First-principles data

formula  symmetry  case  method  remark  result
Si3N4 on the polar faces of Al0.25Ga0.75N  -  N atom (bonded to 1 H at 1.01 Å and 2 Si at 1.68 to 1.72 Å; 3.6 Å from the defect's centre; 3.2 Å into the amorphous Si3N4 from the interface at the metal face (0001) of Al0.25Ga0.75N) at an N vacancy (charge +1; 3.4 Å into the amorphous Si3N4 from the interface at the metal face (0001) of Al0.25Ga0.75N) in a stack  HSE06 ΔSCF  atoms' shifts narrowly missed their lab check; one small model of the interface; includes this model's interface dipole  ΔEB(N 1s) with respect to the mean EB inside the Al0.25Ga0.75N without the defect 0.57 eV
silylated SiO2 (α-cristobalite, (101) face) with 2.4 –OSi(CH₃)₃ and 2.4 residual OH per nm²  -  N atom (in N2O; bonded to N, and to C of the surface; accepting an H bond from O) of reacted N2O (turned into CH3N2O (with CH3 from the slab, on Si)), adsorption density 0.61 nm⁻²  PBEsol ΔSCF on r2SCAN+rVV10 geometries  not checked against measurements; one of several forms of this termination; other products may be lower; less sure, as electrons probably drifted into a level that the hole pulls down  N 1s binding energy minus that of N bonded to N in gaseous N2O -3.31 eV
hexagonal GaN  -  complex of substitutional Al on the Ga site and the F interstitial, charge -1, atom: N with 3 Ga at 1.91 to 2.01 Å, 1 Al at 1.96 Å and 1 F at 2.36 Å, 2.0 Å from the defect  r2SCAN ΔSCF  such values missed their lab check  change in nitrogen 1s binding energy from its perfect-crystal value -0.89 eV; N 1s BE shift due to initial-state effects, relative to the perfect lattice -1.04 eV; core-hole screening component of the nitrogen 1s XPS chemical shift vs. the defect-free crystal 0.15 eV
hydroxylated (-111) surface of monoclinic HfO2 with 2.3 terminal and 2.3 bridging OH groups per nm²  -  N atom (bonded to 2 H and N; accepting an H bond from O, donating an H bond to O) of intact adsorbed N2H4, adsorption density 0.76 nm⁻²  PBEsol ΔSCF on r2SCAN+rVV10 geometries  not checked against measurements  N 1s core-level shift (CLS) from the line of N with bonds to 2 H and to N in gas-phase N2H4 -0.43 eV
beta-Si3N4  -  complex of substitutional C on the Si site and the H interstitial, charge -3, atom: N with 1 C at 1.53 Å and 2 Si at 1.69 to 1.74 Å, 1.5 Å from the defect  r2SCAN ΔSCF  such values missed their lab check  nitrogen 1s core-electron binding energy minus its value at the same site in the defect-free lattice -1.31 eV; N 1s binding energy minus its site-averaged value in the defect-free lattice -1.61 eV; initial-state contribution to the N 1s core-level shift relative to the same site in the perfect crystal -1.15 eV; screening contribution to the N 1s binding-energy shift with respect to the corresponding site in the pristine crystal -0.16 eV
hydroxylated (0001) slab of wurtzite ZnO (bridging OH: 5.6 nm⁻²)  -  N atom (bonded to 2 H and C, and to Zn of the surface; donating 2 H bonds to O) of intact adsorbed aniline, adsorption density 0.92 nm⁻²  r2SCAN ΔSCF on r2SCAN+rVV10 geometries  not checked against measurements; the slab has an unscreened polarization field; a bond of the surface opens  N 1s core-level shift (CLS) referenced to N bonded to 2 H and C in a free aniline molecule -2.15 eV; initial-state part of the N 1s shift (relative to N bonded to 2 H and C in gaseous aniline) -0.40 eV; final-state (screening) part of the N 1s shift (relative to N bonded to 2 H and C in gaseous aniline) -1.75 eV
bare Ru(0001) slab  -  N atom (in C4H12N2Ti; bonded to 2 C and Ti, and to Ru of the surface) of the adsorbed product of the step Ti(NMe2)3* → Ti(NMe2)2* + NMe2* (earlier: Ti(NMe2)4 dissociates at its bond to NMe2), adsorption density 0.99 nm⁻²  RPBE ΔSCF on r2SCAN+rVV10 geometries  not checked against measurements; the product may have lower forms  N 1s core-electron binding energy shift (ΔCEBE) referenced to N attached to 2 C and one Ti in gaseous Ti(N(CH3)2)4 after addition of the work function of the surface without adsorbates 0.47 eV
β-Ga2O3  C2/m  N on O's site next to N on O's site, charge 0, on the O site with 3 Ga at 1.84 to 1.94 Å, atom: N with 1 N at 1.54 Å and 3 Ga at 1.94 to 2.03 Å, part of the defect  PBEsol ΔSCF on r2SCAN geometries  such values missed their lab check  N 1s XPS chemical shift vs. N on the O site (q = -1) 2.74 eV